DFT results

half-Heusler ZrNiGe (F-43m), +3% biaxial strain in the (001) plane, other dimensions held; evGW0@r2SCAN; calculated bandgap energy: 1.2 eV
orthorhombic BaCuAs2 (barium copper arsenide) (Cmcm), -1.5% equibiaxial strain in (001); TPSS; calculated bandgap energy: 0.0 eV
monoclinic Rb2NaLi3H6 (rubidium sodium lithium hydride) (C2); WC; calculated bandgap energy: 2.6 eV
cubic RhPSe (P213), P = 10 GPa; PBEsol+DMFT; calculated bandgap energy: 1.6 eV
monoclinic Sn3Ge3S3Te2Se (Cm); DFT-HSE06; calculated bandgap energy: 0.7 eV
tetragonal Cd2SiGeP4 (I-4); DFT-HSE06; calculated bandgap energy: 2.1 eV
trigonal AgLi2LaP2 (silver lithium lanthanum phosphide) (P-3m1), under uniaxial strain of +3% in the [0001] direction, other dimensions fixed; evGW0@r2SCAN; calculated bandgap energy: 0.7 eV
MgHgSe2 (Cm); DFT (LDA); calculated bandgap energy: 0.8 eV